DFT results

PBEsol predicts that MnCu4ZnAl2 (P4/mmm) has an a-axis lattice constant of 3.922 angstrom and a length of lattice vector c of 6.502 angstrom.
HSE06 predicts that a tetragonal AgCd<sub>2</sub>GaSe<sub>4</sub>(100) slab (I-42m) (thickness t = 6.0 Å) has an average nearest-neighbor distance of 2.435 angstrom, a film thickness (nucleus to nucleus) of 6.239 angstrom and a min. internuclear distance of 2.335 angstrom.
HSE06 predicts that a tetragonal HfRhNiZn(100) slab (I-4m2) (thickness t = 10.1 Å) (remark: doubtful: it includes the strain energy of another functional's geometry) has a surface energy γ of 2.0 J m⁻².
rVV10 gives S substituting for Br in WOBr2I2 (C2/m) (1 in 10) a N(E) within ~0.4 eV of E<sub>F</sub> of 0.359 states/eV per atom.
HSE06 predicts that a rhombohedral Au<sub>6</sub>Cu<sub>7</sub>(10-11) slab (R-3m) (thickness t = 12.6 Å) (remark: doubtful: it includes the strain energy of another functional's geometry) has a surface energy γ of 1.0 J m⁻².
SG4 predicts that an orthorhombic TiNb<sub>5</sub>(100) slab (Cmmm) (thickness t = 9.2 Å) has a theoretical VBM–CBM gap of 0.0 eV.
r2SCAN gives La2Ru2Ga (C2/c) a Debye temperature from elastic constants of 213.5 K.
BLYP predicts that a Sn atom occupying an In lattice site (Sn<sub>In</sub>) (site 2 of 3) in orthorhombic PtIn<sub>5</sub> (Fmmm) (sublattice concentration 1/20) has a N(E) within ~0.4 eV of E<sub>F</sub> of 0.294 states/eV per atom.
HSE06 predicts that the (001) surface of Ca2PN3 (Cmce) (16.8 Å film) has an E<sub>vac</sub> − E<sub>VBM</sub> of 4.7 eV.
PBEsol predicts that a (010) film of Au4CuGa (about 11 Å thick ({001} on the underlying tetragonal axes)) has an E<sub>vac</sub> − E<sub>F</sub> of 5.0 eV.
r2SCAN gives a neutral In vacancy in Y3InO (P63/mmc) (30-atom cell, from the pure elements) a formation energy of 4.4 eV.
PBEsol predicts that the (100) surface of Hf3RhCo2 (Cmmm) (6.7 Å film) has a N(E) within ~0.2 eV of E<sub>F</sub> of 0.648 states/eV per atom.
HSE06 predicts that a tetragonal Ti<sub>2</sub>NbPd(110) slab (P4/mmm) (thickness t = 11.2 Å) (remark: doubtful: it includes the strain energy of another functional's geometry) has a surface energy γ of 2.2 J m⁻².
rigid-ion Morse (force field) predicts that trigonal SrZnO<sub>2</sub> (P3<sub>1</sub>21) has a bulk modulus of 87 GPa.
MVS gives a rock-salt ZrN(110) slab (thickness t = 9.7 Å) an E<sub>vac</sub> − E<sub>F</sub> of 2.3 eV. Experiment gives ZrN (Fm-3m) a work function of 3.9 eV.
BEEF-vdW predicts that the (110) surface of La2AgCu (Pmc21) (7.3 Å film) has an E<sub>vac</sub> − E<sub>F</sub> of 3.9 eV.